First-principles data

Calculations on a surface Hf atom (bonded to 4 O and 2 F, and to O of the adsorbate; 1.0 Å below the adsorbate-free surface's top heavy atom) beside intact adsorbed iPrOH on F-terminated monoclinic HfO<sub>2</sub>(001) (7.6 bridging F/nm²) (adsorbed at an areal density of 0.95/nm²) with r²SCAN ΔSCF on r²SCAN+rVV10 geometries (remark: its lab check passed, but had no case like this; one of several forms of this termination; the surface is metastable, as it has a lower form; its calibration, in a metal, may not carry over; less sure for a transition metal in a compound) yield a Hf 4f7/2 core ionization energy (relative to the vacuum level of the surface with no adsorbate, calibrated using one experimental peak) of 22.69 eV.